Simulation summary

| crystal | space group | case | method | remark | result |
|---|---|---|---|---|---|
| Co substituting for Sc at the Σ5 (310)[001] symmetric tilt grain boundary in L12 Al3Sc | - | one solute atom per 1.06 nm² | PBEsol | not checked against measurements; the solute relaxes over 1 Å off that site | min E_seg vs. substitutional solute in bulk Al3Sc (E_seg < 0: segregation favored) -1.43 eV |
| ordered Hf0.5Zr0.5O2 | Pc, No. 7 | fluorine incorporated on the oxygen sublattice paired with fluorine incorporated on the oxygen sublattice, polar orthorhombic phase, Hf and Zr in alternate (001) planes, charge -1, spin 1/2, on the O site with 1 Hf and 2 Zr at a mean 2.11 Å and the O site with 1 Hf and 2 Zr at a mean 2.11 Å, about C1 symmetry, nucleus: Zr with 6 O at 2.09 to 2.55 Å and 1 F at 2.14 Å, 3.31 Å from the atom with the most spin | DD-PBE0 on HSE06 geometries | hardly checked against measurements for such a metal; this charge is never the stable one; the orbital term is left out, and may be large; the isotropic part lacks core polarization | anisotropic component (A∥ − A_iso)/2 of the ⁹¹Zr hyperfine tensor -8.10 MHz |
| monoclinic ZrO2 | P21/c | Y on Zr's site next to a vacancy of O, charge 0, spin 1/2, on the O site with 3 Zr at a mean 2.09 Å, about C1 symmetry, nucleus: Zr with 7 O at 2.06 to 2.27 Å, 3.4 Å from the atom with the most spin | r2SCAN on HSE06 geometries | - | spin-up minus spin-down electron count in the atom's Voronoi cell 0.007 electrons |
| ordered Ga0.875Al0.125As | F-43m, No. 216 | barium incorporated on the gallium sublattice, ordered alloy, 24g site, 4 As neighbours at a mean 2.46 Å | r2SCAN with HSE06 band edges | this method missed its lab check | upper limit of the stable charge-state range 1 e; minimum stable charge q_min -1 e |